Computed values

diffusive transport of platinum in the bulk of iridium was studied in PBEsol (remark: the same calculation in r2SCAN missed its lab check), where its relative energy of substitutional Pt, referenced to the most stable Pt state there equals 0.00 eV and its energy of the Pt_Ir–V_Ir pair relative to the most stable Pt state there equals 1.74 eV.